Computed values

PET-OMat-S (machine-learned potential) run on rhombohedral Cd₄BeSeTe₄ (R3m, rhombohedral) finished: shear modulus (Hill average) = 15.04 GPa, Young's modulus (Hill average) = 39.98 GPa, elastic constant C11 = 58.80 GPa, elastic constant C12 = 27.60 GPa, elastic constant C13 = 26.34 GPa, elastic constant C33 = 75.11 GPa